{"formula": "orthorhombic (Pca2_1) Hf0.5Zr0.5O2(001) ferroelectric capacitor with C-terminated TiC(111) electrodes at zero bias", "case": "8 cation planes thick, ordered alloy, rock-salt TiC strained to fit the film, single domain, polarization counted from cubic fluorite", "xc": "PBEsol on r2SCAN+rVV10 geometries", "remark": "the same calculation in r2SCAN+rVV10 missed its lab check; an electrode reconstructed; an interface reacted; includes any change in the interface's bonding", "ferroelectric modulation of the electron barrier height (polarisation away from minus towards the electrode) [eV]": -0.48}
{"formula": "monoclinic HfO2(-111), hydroxylated with 2.3 nm⁻² terminal OH, 2.3 nm⁻² bridging OH and 2.3 nm⁻² H2O", "case": "reaction O-H* + InMe3 → O-InMe2* + CH4 (first ligand exchange), 1.31 nm² slab cell", "xc": "r2SCAN+rVV10", "remark": "this method missed its lab check on barriers", "relative energy of the transition state (zero = separated reactants) [eV]": -0.54, "reverse activation energy from the adsorbed products [eV]": 1.92}